DFT results

Within r²SCAN+rVV10 with HSE06 band edges, cubic calcium (111) deposited on hexagonal Al$_5$C$_3$N (0001) (remark: this method failed a lab check: a barrier's change between two metals on one substrate) is found to have a Schottky barrier height for electrons of 0.190 eV and a Schottky barrier height for holes of 2.11 eV.
cubic neodymium monosulfide (100) deposited on tetragonal tin dioxide (110) was studied in r²SCAN+rVV10 with HSE06 band edges (remark: this method failed a lab check: a barrier's change between two metals on one substrate; 4f levels left out), where its Schottky barrier height for electrons equals -0.466 eV and its Schottky barrier height for holes equals 3.32 eV.
Within r²SCAN with HSE06 band edges, a film of Sr$_5$Si$_3$ on germanium (111) is found to have a Schottky barrier height for electrons of 0.668 eV and a Schottky barrier height for holes of -0.0157 eV.
Within r²SCAN+rVV10 with HSE06 band edges, cubic platinum (111) deposited on rhombohedral calcium stannate (0001) (remark: this method failed a lab check: a barrier's change between two metals on one substrate) is found to have a Schottky barrier height for electrons of 2.77 eV and a Schottky barrier height for holes of 2.03 eV.
cubic gold (100) deposited on cubic praseodymium nitride (100) was studied in r²SCAN+rVV10 with HSE06 band edges (remark: this method failed a lab check: a barrier's change between two metals on one substrate; 4f levels left out), where its Schottky barrier height for electrons equals -0.176 eV and its Schottky barrier height for holes equals 0.594 eV.
cubic platinum (100) deposited on tetragonal Sr$_2$ZnN$_2$ (001) was studied in r²SCAN+rVV10 with HSE06 band edges (remark: this method failed a lab check: a barrier's change between two metals on one substrate), where its Schottky barrier height for electrons equals 0.712 eV and its Schottky barrier height for holes equals 0.909 eV.
Within r²SCAN+rVV10 with HSE06 band edges, P21/c MoO2(10-1) on R-3c Ga2O3(01-12) (remark: this method failed a lab check: a barrier's change between two metals on one substrate) is found to have a Schottky barrier height for electrons of 0.395 eV and a Schottky barrier height for holes of 4.24 eV.
lanthanum oxyorthosilicate (100) with an iridium (111) overlayer was studied in r²SCAN+rVV10 with HSE06 band edges, where its Schottky barrier height for electrons equals 3.54 eV.
a film of scandium on aluminum antimonide (001) was studied in r²SCAN with HSE06 band edges (remark: this method failed a lab check: a barrier's change between two contacts on one III–V crystal; this method failed a lab check: a barrier's change between two nitrides or other such compounds on Si or Ge), where its Schottky barrier height for electrons equals 0.548 eV and its Schottky barrier height for holes equals 1.02 eV.
cubic ScNi$_2$ (100) deposited on orthorhombic AgCd$_2$GaS$_4$ (100) was studied in r²SCAN+rVV10 with HSE06 band edges (remark: this method failed a lab check: a barrier's change between two metals on one substrate), where its Schottky barrier height for electrons equals 0.130 eV and its Schottky barrier height for holes equals 2.10 eV.
Within r²SCAN+rVV10 with HSE06 band edges, P-3m1 PtTe2(0001) on P63/mmc WS2(0001) (remark: this method failed a lab check: a barrier's change between two metals on one substrate) is found to have a Schottky barrier height for electrons of 0.652 eV and a Schottky barrier height for holes of 0.852 eV.
P63/mmc Er(10-11) on Cmcm Ca3VN3(001) was studied in r²SCAN+rVV10 with HSE06 band edges (remark: this method failed a lab check: a barrier's change between two metals on one substrate; 4f levels left out), where its Schottky barrier height for electrons equals 0.457 eV and its Schottky barrier height for holes equals 1.45 eV.
P4/mmm TiAl(101) on R-3 Zn2SiO4(21-31) was studied in r²SCAN+rVV10 with HSE06 band edges (remark: this method failed a lab check: a barrier's change between two metals on one substrate), where its Schottky barrier height for electrons equals 0.880 eV and its Schottky barrier height for holes equals 3.97 eV.
P-6m2 WC(10-10) on Pnma SrHfO3(010) was studied in r²SCAN+rVV10 with HSE06 band edges (remark: this method failed a lab check: a barrier's change between two metals on one substrate), where its Schottky barrier height for electrons equals 3.03 eV and its Schottky barrier height for holes equals 2.71 eV.
Within r²SCAN+rVV10 with HSE06 band edges, cubic silver (100) deposited on tetragonal lead titanate (100) (remark: this method failed a lab check: a barrier's change between two metals on one substrate) is found to have a Schottky barrier height for electrons of 0.433 eV and a Schottky barrier height for holes of 2.42 eV.
Within r²SCAN+rVV10 with HSE06 band edges, cubic AuZn (110) deposited on orthorhombic Ba$_2$ZnAs$_2$ (010) (remark: this method failed a lab check: a barrier's change between two metals on one substrate) is found to have a Schottky barrier height for electrons of 0.406 eV and a Schottky barrier height for holes of 0.710 eV.
orthorhombic BaPd (010) deposited on silicon carbide (110) [F-43m] was studied in r²SCAN+rVV10 with HSE06 band edges (remark: this method failed a lab check: a barrier's change between two metals on one substrate), where its Schottky barrier height for electrons equals 0.232 eV and its Schottky barrier height for holes equals 1.99 eV.
P63/mmc Re(10-11) on Pm-3m LaAlO3(110) was studied in r²SCAN+rVV10 with HSE06 band edges (remark: this method failed a lab check: a barrier's change between two metals on one substrate), where its Schottky barrier height for electrons equals 0.948 eV and its Schottky barrier height for holes equals 3.92 eV.
Within r²SCAN+rVV10 with HSE06 band edges, monoclinic molybdenum dioxide (010) deposited on trigonal AgScSe$_2$ (10-12) (remark: this method failed a lab check: a barrier's change between two metals on one substrate) is found to have a Schottky barrier height for electrons of 1.27 eV and a Schottky barrier height for holes of 0.0827 eV.
hafnium silicate (101) with a rhodium (111) overlayer was studied in r²SCAN+rVV10 with HSE06 band edges, where its Schottky barrier height for electrons equals 4.22 eV.
I4/mcm Fe2B(101) on Pm-3m TlBr(110) was studied in r²SCAN+rVV10 with HSE06 band edges (remark: this method failed a lab check: a barrier's change between two metals on one substrate), where its Schottky barrier height for electrons equals -0.0199 eV and its Schottky barrier height for holes equals 1.87 eV.
Pm-3m MgPd(110) on P63/mmc BN(0001) was studied in r²SCAN+rVV10 with HSE06 band edges (remark: this method failed a lab check: a barrier's change between two metals on one substrate), where its Schottky barrier height for electrons equals 2.31 eV and its Schottky barrier height for holes equals 3.21 eV.
Within r²SCAN+rVV10 with HSE06 band edges, orthorhombic copper germanium telluride (010) deposited on cubic indium phosphide (110) (remark: this method failed a lab check: a barrier's change between two metals on one substrate) is found to have a Schottky barrier height for electrons of 0.659 eV and a Schottky barrier height for holes of 0.723 eV.
cubic palladium (100) deposited on tetragonal strontium orthotitanate (001) was studied in r²SCAN+rVV10 with HSE06 band edges (remark: this method failed a lab check: a barrier's change between two metals on one substrate), where its Schottky barrier height for electrons equals 0.845 eV and its Schottky barrier height for holes equals 2.69 eV.
AuGa2 on GaSb(110) was studied in r²SCAN with HSE06 band edges (remark: this method failed a lab check: a barrier's change between two contacts on one III–V crystal; this method failed a lab check: a barrier's change between two nitrides or other such compounds on Si or Ge), where its Schottky barrier height for electrons equals 0.411 eV and its Schottky barrier height for holes equals 0.126 eV.
cubic TmTl (111) deposited on monoclinic zirconia (110) was studied in r²SCAN+rVV10 with HSE06 band edges (remark: this method failed a lab check: a barrier's change between two metals on one substrate; 4f levels left out), where its Schottky barrier height for electrons equals 0.611 eV and its Schottky barrier height for holes equals 4.59 eV.
Mg on GaAs(001) was studied in r²SCAN with HSE06 band edges (remark: this method failed a lab check: a barrier's change between two contacts on one III–V crystal; this method failed a lab check: a barrier's change between two nitrides or other such compounds on Si or Ge), where its Schottky barrier height for electrons equals 0.353 eV and its Schottky barrier height for holes equals 0.872 eV. When Mg on GaAs is measured, the Schottky barrier for electrons is 0.66 eV (n-type, C-V) and the Schottky barrier for holes is 0.72 eV (single crystal, (110) face, 300 K, p-type, chemically etched surface, I-V).
Within r²SCAN+rVV10 with HSE06 band edges, hexagonal vanadium diboride (10-11) deposited on rhombohedral CaPdF$_6$ (01-12) (remark: this method failed a lab check: a barrier's change between two metals on one substrate) is found to have a Schottky barrier height for electrons of 1.02 eV and a Schottky barrier height for holes of 3.41 eV.
Within r²SCAN+rVV10 with HSE06 band edges, cubic palladium (110) deposited on cubic boron phosphide (110) (remark: this method failed a lab check: a barrier's change between two metals on one substrate) is found to have a Schottky barrier height for electrons of 1.29 eV and a Schottky barrier height for holes of 0.662 eV.
cubic tantalum carbide (100) deposited on tetragonal Ga$_2$AsP (100) [zincblende (110)], lattice match 3 was studied in r²SCAN+rVV10 with HSE06 band edges (remark: this method failed a lab check: a barrier's change between two metals on one substrate), where its Schottky barrier height for electrons equals 1.11 eV and its Schottky barrier height for holes equals 0.651 eV.
tetragonal TaMoN (001) deposited on monoclinic scandium disilicate (010) was studied in r²SCAN+rVV10 with HSE06 band edges (remark: this method failed a lab check: a barrier's change between two metals on one substrate), where its Schottky barrier height for electrons equals 1.53 eV and its Schottky barrier height for holes equals 4.85 eV.
cubic aluminum (111) deposited on orthorhombic magnesium niobate (010) was studied in r²SCAN+rVV10 with HSE06 band edges (remark: this method failed a lab check: a barrier's change between two metals on one substrate), where its Schottky barrier height for electrons equals 0.651 eV and its Schottky barrier height for holes equals 4.53 eV.